Simulation summary

formula, method, remark, SD of the (+1/-1) CTL over sites [eV], "SD of the (+1/-1) CTL over sites, with any downhill hop taken in both charge states [eV]"
H_O in a-InGaZnO4 (cooling rate 270 K/ps), HSE06 (relaxed in HSE06), "a learned potential made the glass; not checked against measurements; the RPA puts such levels lower in energy; leaves out sites that trap nothing; some of its traps are shallow in r2SCAN, and may ionise in a larger cell", 0.38, 0.34